Computed values

According to r2SCAN+rVV10, Se₀.₄₈As₀.₃₉Ge₀.₁₃ glass (remark: a learned potential made the glass) has a density of 4.410 g/cm³, a Young's modulus of 17.6 GPa, a mean coordination of 2.65, a mean bond length of 2.429 Å and a formation energy of -0.0625 eV/atom.
According to r2SCAN+rVV10, amorphous Ta73Al27 oxide (remark: a learned potential made the glass) has a density of 6.726 g/cm³, a Young's modulus of 93.2 GPa, a mean coordination of the cations of 5.29, a mean bond length of 1.915 Å and a formation energy of -3.05 eV/atom.
According to r2SCAN+rVV10, zinc indium tin oxide glass (In/(Zn+In+Sn) = 0.28, Sn/(Zn+In+Sn) = 0.25) (remark: a learned potential made the glass) has a density of 6.376 g/cm³, a Young's modulus of 113 GPa, a mean coordination of the cations of 5.09, a mean bond length of 2.068 Å and a formation energy of -1.69 eV/atom.
At the r2SCAN+rVV10 level, a-Si–B–O–N (24.5 at.% Si, 13.2 at.% B, 49.2 at.% O and 13.1 at.% N) (remark: a learned potential made the glass) shows a density of 2.250 g/cm³, a Young's modulus of 70.6 GPa, a mean coordination of the cations of 3.62, a mean bond length of 1.578 Å and a formation energy of -2.36 eV/atom.